DFT results

LaY3O4F4 (space group I4mm)
functional: SCAN+rVV10
remark: doubtful: the cell and its end members may not have kept one structure
formation energy referenced to the P4/nmm phases of YOF and LaOF: 18.30 meV atom⁻¹

LaYO2F2 (space group P4mm)
functional: SCAN+rVV10
remark: doubtful: the cell and its end members may not have kept one structure
formation energy referenced to the P4/nmm phases of YOF and LaOF: 26.61 meV atom⁻¹

La3YO4F4 (space group I4mm)
functional: WC
remark: doubtful: it includes the strain energy of another functional's geometry
formation energy referenced to the P4/nmm phases of YOF and LaOF: 15.62 meV atom⁻¹